First-principles data

Task: estimate the DFT-PBEsol result for the band of the symmetric C-H stretch of CH3 bonded to Si (3 modes per cell) at the reacting site before the step O-SiMe3* + ZnEt2 → O-ZnEt* + SiMe3Et (earlier: SiMe3(NMe2) binds at O-H and loses NMe2 as HNMe2) on α-cristobalite SiO2(101) with 4.9 single silanols per nm² (1.6 nm² cell) (remark: such values missed their lab check in r2SCAN+rVV10).
Answer: intensity-weighted average harmonic wavenumber 2945 cm⁻¹

Q: What does rev-vdW-DF2 give for the reaction SiHCl3* → SiCl3* + H* on Si-terminated IrSi(011) (axes b < a < c) precovered with 5.1 F per nm² (1.57 nm² cell) (remark: this method missed its lab check on clean surfaces' barriers)?
A: The intrinsic activation energy of the surface step, from the adsorbed reactant is 0.36 eV and the ΔETS relative to the clean surface (gas-phase reference for both) is 0.32 eV.

Q: What does r2SCAN on HSE06 geometries give for La on Zr's site next to Si on Zr's site in monoclinic ZrO2 in P21/c (charge 0, spin 1/2, about C1 symmetry, nucleus: Zr with 7 O at 2.06 to 2.28 Å, 2.19 Å from the atom with the most spin) (remark: a lower, rearranged state exists)?
A: The quadrupole interaction constant eQV_zz/h for zirconium-91 is 11.7 MHz and the ∫(ρ↑ − ρ↓) dV over the atom's Voronoi cell is -0.003 electrons.

Q: What does DFT-PBEsol give for gallium oxide (Ga₂O₃) in C2/m (β-gallia-type structure, axes b < c < a, β = 104°, in compression along [001], other stresses relaxed) (remark: past the first instability in r2SCAN)?
A: The true compressive stress at 29.5% compression is 101.2 GPa and the true compressive stress at 30% compression is 92.1 GPa.